Computed values

When a shorted capacitor of wurtzite AlN (0001) between Ti-ended TiN(111) electrodes (10 cation planes thick, rock-salt TiN strained to fit the film, abrupt single-domain model) is calculated with TASK on r2SCAN+rVV10 geometries (remark: the same calculation in r2SCAN+rVV10 missed its lab check; sensitive to spin; includes any change in the interface's bonding), the change in electron barrier height on polarisation reversal (pointing away from the electrode minus towards it) is -0.57 eV.
When an orthorhombic (Pca2_1) Hf0.5Zr0.5O2(001) ferroelectric capacitor with Ti-terminated TiN(111) electrodes at zero bias (8 cation planes thick, ordered alloy, rock-salt TiN strained to fit the film, abrupt single-domain model, polarization counted from cubic fluorite, with 1/2 O removed for each outermost cation at its top interface, at the top electrode) is calculated with TASK on r2SCAN+rVV10 geometries (remark: the same calculation in r2SCAN+rVV10 missed its lab check; includes any change in the interface's bonding), the change in electron barrier height on polarisation reversal (pointing away from the electrode minus towards it) is 0.47 eV.
We ran PBEsol with a finer k-mesh on r2SCAN+rVV10 geometries on a (0001) slab of AlN in the wurtzite structure between the RuO2 faces of shorted SrRuO3(001) electrodes (8 cation planes thick, cubic perovskite SrRuO3 strained to fit the film, single domain) (remark: the same calculation in r2SCAN+rVV10 missed its lab check; an electrode reconstructed; an interface reacted; sensitive to spin; includes any change in the interface's bonding) and found that its change in electron barrier height on polarisation reversal (pointing away from the electrode minus towards it) is 0.75 eV.
We ran PBEsol with a finer k-mesh on r2SCAN+rVV10 geometries on a ferroelectric o-phase (Pca21) Hf0.5Zr0.5O2 (001) layer between two grounded Ta (110) contacts (8 cation planes thick, ordered alloy, bcc Ta strained to fit the film, abrupt single-domain model, polarization counted from cubic fluorite) (remark: the same calculation in r2SCAN+rVV10 missed its lab check; includes any change in the interface's bonding) and found that its change in electron barrier height on polarisation reversal (pointing away from the electrode minus towards it) is -0.31 eV.
When a ferroelectric o-phase (Pca21) Hf0.5Zr0.5O2 (001) layer between two grounded W (110) contacts (8 cation planes thick, ordered alloy, bcc W strained to fit the film, abrupt single-domain model, polarization counted from cubic fluorite, with 1 O removed for each outermost cation at its top interface, at the bottom electrode) is calculated with LDA on r2SCAN+rVV10 geometries (remark: the same calculation in r2SCAN+rVV10 missed its lab check; includes any change in the interface's bonding), the change in electron barrier height on polarisation reversal (pointing away from the electrode minus towards it) is -0.48 eV.
When a w-Al0.67Sc0.33N(0001) capacitor (Pt(111) electrodes, shorted, V = 0) (8 cation planes thick, ordered alloy with zigzag chains of the rarer cation, fcc Pt strained to fit the film, abrupt single-domain model, with Al in place of all the outermost cations at its top interface, at the top electrode) is calculated with TASK on r2SCAN+rVV10 geometries (remark: the same calculation in r2SCAN+rVV10 missed its lab check; includes any change in the interface's bonding), the change in electron barrier height on polarisation reversal (pointing away from the electrode minus towards it) is 0.06 eV.
When a shorted capacitor of tetragonal (P4mm) PbTiO3 (001) between RuO2-ended SrRuO3(001) electrodes (17 cation planes thick, ending in PbO, cubic perovskite SrRuO3 strained to fit the film, abrupt single-domain model) is calculated with PBEsol with a finer k-mesh on r2SCAN+rVV10 geometries (remark: the same calculation in r2SCAN+rVV10 missed its lab check; a band edge is near the Fermi level in r2SCAN+rVV10, so carriers may spill into the film; includes any change in the interface's bonding), the change in electron barrier height on polarisation reversal (pointing away from the electrode minus towards it) is 1.12 eV.
We ran PBEsol with a finer k-mesh on r2SCAN+rVV10 geometries on a shorted capacitor of wurtzite Al0.67Sc0.33N (0001) between Mo(110) electrodes (8 cation planes thick, ordered alloy with zigzag chains of the rarer cation, bcc Mo strained to fit the film, abrupt single-domain model, with 2/3 N added for each outermost cation at its top interface, at the bottom electrode) (remark: the same calculation in r2SCAN+rVV10 missed its lab check; an electrode reconstructed; includes any change in the interface's bonding) and found that its change in electron barrier height on polarisation reversal (pointing away from the electrode minus towards it) is -0.27 eV.
When a shorted capacitor of tetragonal (P4mm) PbTiO3 (001) between Pt(001) electrodes (17 cation planes thick, ending in TiO2, at -3% biaxial strain, fcc Pt strained to fit the film, abrupt single-domain model) is calculated with r2SCAN+rVV10 (remark: this method missed its lab check; includes any change in the interface's bonding), the change in electron barrier height on polarisation reversal (pointing away from the electrode minus towards it) is -0.20 eV, the electron barrier for polarization away from the electrode minus that for polarization toward it, with the difference scaled to a thick film is -0.19 eV and the effective charge-screening length l_eff is -0.007 Å.
We ran PBEsol on r2SCAN+rVV10 geometries on an orthorhombic (Pca2_1) HfO2(001) ferroelectric capacitor with Ta-terminated TaC(111) electrodes at zero bias (8 cation planes thick, rock-salt TaC strained to fit the film, abrupt single-domain model, polarization counted from cubic fluorite) (remark: the same calculation in r2SCAN+rVV10 missed its lab check; includes any change in the interface's bonding) and found that its change in electron barrier height on polarisation reversal (pointing away from the electrode minus towards it) is -0.57 eV.
When a ferroelectric o-phase (Pca21) Hf0.5Zr0.5O2 (001) layer between two grounded Al (111) contacts (8 cation planes thick, ordered alloy, fcc Al strained to fit the film, abrupt single-domain model, polarization counted from cubic fluorite) is calculated with r2SCAN+rVV10 (remark: this method missed its lab check; the electrode is strained by up to 6.9%; includes any change in the interface's bonding), the change in electron barrier height on polarisation reversal (pointing away from the electrode minus towards it) is -0.02 eV, the electron barrier for polarization away from the electrode minus that for polarization toward it, with the difference scaled to a thick film is -0.02 eV and the effective charge-screening length l_eff is -0.002 Å.
When a short-circuited ZrB2(0001)/AlN(0001)/ZrB2(0001) capacitor with a wurtzite film and B-terminated electrodes (8 cation planes thick, AlB2-type ZrB2 strained to fit the film, abrupt single-domain model) is calculated with LDA on r2SCAN+rVV10 geometries (remark: the same calculation in r2SCAN+rVV10 missed its lab check; includes any change in the interface's bonding), the change in electron barrier height on polarisation reversal (pointing away from the electrode minus towards it) is -1.29 eV.
We ran TASK on r2SCAN+rVV10 geometries on a shorted capacitor of tetragonal (P4mm) BaTiO3 (001) between RuO2-ended SrRuO3(001) electrodes (13 cation planes thick, ending in BaO, cubic perovskite SrRuO3 strained to fit the film, abrupt single-domain model) (remark: the same calculation in r2SCAN+rVV10 missed its lab check; sensitive to spin; includes any change in the interface's bonding) and found that its change in electron barrier height on polarisation reversal (pointing away from the electrode minus towards it) is 0.61 eV.
We ran TASK on r2SCAN+rVV10 geometries on a w-AlN(0001) capacitor (Pd(111) electrodes, shorted, V = 0) (8 cation planes thick, fcc Pd strained to fit the film, abrupt single-domain model) (remark: the same calculation in r2SCAN+rVV10 missed its lab check; includes any change in the interface's bonding) and found that its change in electron barrier height on polarisation reversal (pointing away from the electrode minus towards it) is 0.43 eV.
We ran RPBE on r2SCAN+rVV10 geometries on a shorted capacitor of wurtzite Ga0.67Sc0.33N (0001) between N-ended NbN(111) electrodes (8 cation planes thick, ordered alloy with zigzag chains of the rarer cation, rock-salt NbN strained to fit the film, abrupt single-domain model) (remark: the same calculation in r2SCAN+rVV10 missed its lab check; the electrode is strained by up to 6.2%; an electrode reconstructed; includes any change in the interface's bonding) and found that its change in electron barrier height on polarisation reversal (pointing away from the electrode minus towards it) is 0.52 eV.
We ran r2SCAN+rVV10 on a ferroelectric o-phase (Pca21) Hf0.5Zr0.5O2 (111) layer between two grounded Ru (0001) contacts (6 cation planes thick, ordered alloy, hcp Ru strained to fit the film, abrupt single-domain model, polarization counted from cubic fluorite, with 1/4 O removed for each outermost cation at its top interface, at the top electrode) (remark: this method missed its lab check; includes any change in the interface's bonding) and found that its change in electron barrier height on polarisation reversal (pointing away from the electrode minus towards it) is -0.19 eV, its electron barrier for polarization away from the electrode minus that for polarization toward it, with the difference scaled to a thick film is -0.18 eV and its effective charge-screening length l_eff is -0.024 Å.
We ran LDA on r2SCAN+rVV10 geometries on a ferroelectric o-phase (Pca21) Hf0.5Zr0.5O2 (001) layer between two grounded Zr (0001) contacts (8 cation planes thick, ordered alloy, hcp Zr strained to fit the film, abrupt single-domain model, polarization counted from cubic fluorite) (remark: the same calculation in r2SCAN+rVV10 missed its lab check; the electrode is strained by up to 6.6%; an electrode reconstructed; includes any change in the interface's bonding) and found that its change in electron barrier height on polarisation reversal (pointing away from the electrode minus towards it) is -0.44 eV.
We ran PBEsol on r2SCAN+rVV10 geometries on a shorted capacitor of polar (Pca21) Hf0.5Zr0.5O2 (001) between Mo(110) electrodes (8 cation planes thick, ordered alloy, bcc Mo strained to fit the film, abrupt single-domain model, polarization counted from cubic fluorite) (remark: the same calculation in r2SCAN+rVV10 missed its lab check; includes any change in the interface's bonding) and found that its change in electron barrier height on polarisation reversal (pointing away from the electrode minus towards it) is 0.21 eV.
When a shorted capacitor of wurtzite AlN (0001) between O-ended RuO2(101) electrodes (8 cation planes thick, rutile RuO2 strained to fit the film, single domain) is calculated with PBEsol on r2SCAN+rVV10 geometries (remark: the same calculation in r2SCAN+rVV10 missed its lab check; an electrode reconstructed; an interface reacted; includes any change in the interface's bonding), the change in electron barrier height on polarisation reversal (pointing away from the electrode minus towards it) is 1.23 eV.
We ran PBEsol on r2SCAN+rVV10 geometries on a Pca2_1 Hf0.5Zr0.5O2(001) ferroelectric capacitor with TaN(110) top and bottom electrodes in short circuit (8 cation planes thick, ordered alloy, rock-salt TaN strained to fit the film, abrupt single-domain model, polarization counted from cubic fluorite) (remark: the same calculation in r2SCAN+rVV10 missed its lab check; includes any change in the interface's bonding) and found that its change in electron barrier height on polarisation reversal (pointing away from the electrode minus towards it) is 0.61 eV.
When a w-Al0.67Sc0.33N(0001) capacitor (Al(111) electrodes, shorted, V = 0) (8 cation planes thick, ordered alloy with zigzag chains of the rarer cation, fcc Al strained to fit the film, abrupt single-domain model, with 1 N removed and 1 O added for each outermost cation at its top interface, at the top electrode) is calculated with PBEsol on r2SCAN+rVV10 geometries (remark: the same calculation in r2SCAN+rVV10 missed its lab check; an electrode reconstructed; carriers spilled into the film in r2SCAN+rVV10, so barriers and fields reflect a pinned band edge, not the interface; includes any change in the interface's bonding), the change in electron barrier height on polarisation reversal (pointing away from the electrode minus towards it) is 0.88 eV.
When ferroelectric orthorhombic (Pca2_1) HfO2(001) sandwiched between short-circuited Si-terminated CoSi2(001) electrodes (8 cation planes thick, fluorite-type CoSi2 strained to fit the film, abrupt single-domain model, polarization counted from cubic fluorite) is calculated with PBEsol on r2SCAN+rVV10 geometries (remark: the same calculation in r2SCAN+rVV10 missed its lab check; the electrode is strained by up to 5.6%; includes any change in the interface's bonding), the change in electron barrier height on polarisation reversal (pointing away from the electrode minus towards it) is 0.08 eV.
When a shorted capacitor of wurtzite Al0.75Sc0.25N (0001) between Ni(111) electrodes (8 cation planes thick, ordered alloy with zigzag chains of the rarer cation, fcc Ni strained to fit the film, abrupt single-domain model) is calculated with r2SCAN+rVV10 (remark: this method missed its lab check; includes any change in the interface's bonding), the change in electron barrier height on polarisation reversal (pointing away from the electrode minus towards it) is -0.28 eV, the electron barrier for polarization away from the electrode minus that for polarization toward it, with the difference scaled to a thick film is -0.28 eV and the effective charge-screening length l_eff is -0.011 Å.
When a short-circuited Rh(001)/BaTiO3(001)/Rh(001) capacitor with a tetragonal P4mm film (17 cation planes thick, ending in TiO2, fcc Rh strained to fit the film, abrupt single-domain model) is calculated with RPBE on r2SCAN+rVV10 geometries (remark: the same calculation in r2SCAN+rVV10 missed its lab check; carriers spilled into the film in r2SCAN+rVV10, so barriers and fields reflect a pinned band edge, not the interface; includes any change in the interface's bonding), the change in electron barrier height on polarisation reversal (pointing away from the electrode minus towards it) is 0.56 eV.